{"formula": "tetragonal BaCaBiH", "sg": "P4/nmm", "xc": "r2SCAN+rVV10 shifted to the HSE06 gap", "refractive index for 589 nm light polarised normal to the c axis": 3.23, "refractive index at 589 nm for light polarized along c": 3.92}
{"formula": "orthorhombic Zr2CuAs", "sg": "Amm2", "xc": "r2SCAN", "perceptual lightness L*": 73, "a*": 0.00, "colour coordinate b*": -1, "chroma (C*ab)": 1}
{"formula": "Rh6Ir2Cu", "sg": "C2/m", "xc": "r2SCAN", "DOS at the Fermi level (SOC included) [per eV per atom]": 1.16, "binding energy per atom relative to free atoms (SOC included) [eV/atom]": 5.35}
{"formula": "orthorhombic BaNiPu2S4", "sg": "Cmcm", "xc": "HSE06", "calculated Eg [eV]": 0.07}
{"formula": "monoclinic C8H7CuO2S", "sg": "Pc", "xc": "r2SCAN+rVV10", "ΔE_hull [meV per atom]": 202, "cohesive energy per atom [eV/atom]": 5.00, "ρ [g/cm^3]": 2.04}
{"formula": "tetragonal Y5PtCu4", "sg": "P4/mmm", "xc": "r2SCAN", "remark": "metallic, and in good metals electrons carry most of the heat", "bulk/shear modulus ratio": 2.17, "vl [km/s]": 4.30, "transverse speed of sound [km/s]": 2.30, "mean sound speed [km/s]": 2.56, "Debye temperature [K]": 277, "κL,min [W/(m K)]": 0.65}
{"formula": "Cu4TeSeS2", "sg": "I-4", "xc": "r2SCAN", "absorptive part of the interband relative permittivity at 0.5 eV": 77, "absorptive part of the interband relative permittivity at 0.75 eV": 31, "absorptive part of the interband relative permittivity at 1 eV": 11, "absorptive part of the interband relative permittivity at 1.25 eV": 5.4, "absorptive part of the interband relative permittivity at 1.5 eV": 3.0, "absorptive part of the interband relative permittivity at 2 eV": 1.4}
{"formula": "cubic LiBa2AgH6", "sg": "Fm-3m", "xc": "r2SCAN", "ΔE_hull [meV per atom]": 36, "cohesive energy per atom [eV/atom]": 2.72, "ρ [g/cm^3]": 4.87}